Simulation summary

- Al₄P₂S₃ [P-6m2, hexagonal]: r2SCAN+D3(BJ) (remark: doubtful) DOS within ~0.4 eV of E_F 0.159 states/eV per atom
- cobalt disilicide (CoSi₂) [R-3m, rhombohedral], (111) biaxial strain, ε_∥ = -2.25%: PBEsol DOS within ~0.4 eV of E_F 0.347 states/eV per atom
- LiRuGa4 [P4/mmm]: PBE DOS within ~0.4 eV of E_F 0.369 states/eV per atom
- WNbTaSi₆ [P2, monoclinic], substitutional In impurity at the Si site (In(Si)) (next to 1 Nb, 9 Si, 1 Ta and 3 W), 1 out of 24: r2SCAN DOS within ~0.4 eV of E_F 0.286 states/eV per atom
- PdIrGe [P4/nmm, tetragonal], substitutional Al impurity at the Ge site (Al(Ge)), 1 out of 8: optB88-vdW DOS within ~0.4 eV of E_F 0.677 states/eV per atom
- SiSn [R3m, rhombohedral], substitutional Ga impurity at the Si site (Ga(Si)) (next to 3 Si and 1 Sn), doped with 6.25% gallium: PBE DOS within ~0.4 eV of E_F 0.098 states/eV per atom
- NiPtSiGe [P2₁, monoclinic]: LDA DOS within ~0.4 eV of E_F 0.313 states/eV per atom
- Zr2CN [P4/mmm]: LDA DOS within ~0.4 eV of E_F 0.264 states/eV per atom
- Si3CGe2 [P3m1], neutral C interstitial, 24-atom cell: LDA DOS within ~0.4 eV of E_F 0.226 states/eV per atom
- Pt₅La [P6/mmm, hexagonal], substitutional Ba impurity at the La site (Ba(La)), doped with 16.7% barium: PBEsol DOS within ~0.4 eV of E_F 0.646 states/eV per atom
- Ti2TaMoSe8 [Pmm2], Hf substituting for Ti (site 1 of 2), 1 in 4: rev-vdW-DF2 DOS within ~0.4 eV of E_F 0.512 states/eV per atom
- VNbTa₂TeSe₇, atomically thin sheet: PBEsol DOS within ~0.4 eV of E_F 0.539 states/eV per atom, spin polarisation in the vicinity of the Fermi level 7.82 %, maximum spin magnetic moment on a single atom 1.155 μB, mixing energy relative to isostructural Ta₂Nb₂TeSe₇ and Ta₂V₂TeSe₇ sheets 3.649 meV atom⁻¹